crystal & space group & case & functional & remark & result & expt. \\
\hline
CoZnTe$_{2}$ & R3m & - & DFT-PBEsol & - & cell length a 4.138 Å; lattice parameter c 20.27 Å; crystallographic density D$_{x}$ 6.288 g/cc; average nearest-neighbor distance 2.504 Å & - \\
BiSe & P6$_{3}$/mmc & - & DFT (LDA) & - & ΔH$_{f}$ -0.09 eV atom⁻¹ & BiSe (P-3m1): formation enthalpy -44 kJ/mol (298.15 K, solution calorimetry) \\
In$_{3}$GaTe$_{4}$ & - & 2D sheet, under an in-plane biaxial strain of +4.5% & DFT (LDA) & doubtful & hole effective mass (harmonic mean over directions) 1.068 m₀ & - \\
EuPtGa$_{4}$ & P2$_{1}$/m & - & PBE+U & - & magnetization M 0.00 μB/atom & - \\
BiPTa2O4Te4 & Cm & - & DFT-PBEsol & doubtful: the gap is so narrow that the bands may be inverted & hole effective mass (harmonic mean over directions) 0.225 m₀ & - \\
beta-Ge3N4 & P63/m & - & DFT-HSE06 & - & theoretical minimum vertical band gap 3.515 eV & - \\
HfTi$_{2}$N$_{3}$ & Immm & +2.4% [100] uniaxial strain, lateral dimensions fixed & DFT-PBE & - & electronic density of states near the Fermi level (within about 0.2 eV) 0.431 states/eV per atom; total energy per atom referenced to zero strain 8.302 meV per atom; uniaxial normal stress (compression negative) 10.74 GPa & - \\
MgHgSe2 & R3m & +1.6% biaxial strain in the (0001) plane, other dimensions held & DFT-PBE & - & lowest optical phonon frequency at Γ (imaginary shown as negative) 34.83 cm⁻¹ & - \\
W2MoS4Se2 & Cm & - & PBE+D3(BJ) & - & theoretical energy band gap 0.88 eV & - \\
HfWTi2Si4 & Pm & +1% biaxial strain in the (010) plane & SevenNet-l3i5 (machine-learned potential) & - & cell volume per atom 15.4 Å³/atom & - \\
Sr$_{3}$NbHf$_{2}$O$_{9}$ & P4/mmm & in the Sr$_{3}$NbTi$_{2}$O$_{9}$ lattice & DFT-PBEsol & doubtful & electronic density of states near the Fermi level (within about 0.4 eV) 0.134 states/eV per atom & - \\
Mg4SSe2Te & P3m1 & - & DFT-PBE & - & effective mass of electrons 0.22 m₀ & - \\
MoSe2 & - & sheet & DFT-PBE & without LO-TO splitting & highest optical phonon frequency at Γ 335 cm⁻¹ & - \\
HfSi$_{2}$O$_{6}$ & C222 & at 4 GPa & rev-vdW-DF2 & doubtful & hole effective mass (harmonic mean over directions) 1.806 m₀ & - \\
TiCoPtAl & Pmmm & - & EAM (force field) & doubtful: it relaxed to a cell whose proportions differ from the given one's by over 8% & cell volume per atom 14.7 Å³/atom & - \\
VCoB$_{2}$ & I$\bar{4}$m2 & - & DFT-PBEsol & - & electronic density of states near the Fermi level (within about 0.2 eV) 0.496 states/eV per atom & - \\
LaScB2Te6 & R-3 & - & DFT-PBEsol & - & cell volume per atom 31.2 Å³/atom & - \\
SrNiSe2O6 & C2/c & - & PBE+U & - & ΔH$_{f}$ -1.76 eV atom⁻¹ & - \\
WMoTe4 & P21/m & - & DFT-r2SCAN & - & theoretical energy band gap 0.00 eV & - \\
MoSi$_{2}$C$_{3}$ & Imm2 & - & rSCAN & - & theoretical energy band gap 0.00 eV & - \\
As2SiO5 & Cmc21 & - & SevenNet-l3i5 (machine-learned potential) & - & bulk modulus K 56 GPa & - \\
RuPdNi2Si2Ge2 & Pm & - & DFT-PBEsol & - & mean Ru-site bond distance (CN = 10) 2.617 Å & - \\
BaAu5 & P6/mmm & - & rSCAN & doubtful: the k-mesh, or the interpolation on it, may be too coarse & electronic density of states near the Fermi level (within about 0.2 eV) 0.462 states/eV per atom & - \\
In$_{4}$AlPAs$_{4}$ & Cm & under biaxial strain of -2% in the (010) plane & PET-OMAD-S (machine-learned potential) & - & cell volume per atom 25.8 Å³/atom & - \\
Cu$_{2}$CoSnSe$_{4}$ & Fmm2 & uniaxial strain ε = +1.5% along [001] & MACE-MPA-0 (machine-learned potential) & - & total energy per atom referenced to zero strain 0.488 meV per atom; uniaxial normal stress (compression negative) 0.468 GPa & - \\
Hf$_{5}$ZrN$_{6}$ & P$\bar{6}$m2 & under biaxial strain of -3.6% in the (11$\bar{2}$0) plane & WC & - & electronic density of states near the Fermi level (within about 0.4 eV) 0.216 states/eV per atom & - \\
InAlAsP & R3m & - & SevenNet-l3i5 (machine-learned potential) & - & cell volume per atom 24.7 Å³/atom & - \\
Mn$_{3}$TeO$_{6}$ & R$\bar{3}$ & under biaxial strain of +2% in the (0001) plane & DFT-PBE & not the ground state & magnetization M 1.50 μB/atom & - \\
InGaZnO$_{4}$ & R3m & - & PBE+U & doubtful & hole effective mass (harmonic mean over directions) 1.332 m₀ & - \\
Nb$_{2}$CO$_{2}$ & - & 2D sheet & PBE+SOC & - & electronic density of states near the Fermi level (within about 0.2 eV) 0.201 states/eV per atom & - \\
HfZrSi$_{2}$ & P2$_{1}$/c & - & r2SCAN+SOC & doubtful: it includes the strain energy of another functional's geometry & ΔH$_{f}$ -0.92 eV atom⁻¹ & - \\
YBO3 & Pm-3m & - & HSE06@PBE & - & theoretical minimum vertical band gap 5.341 eV & - \\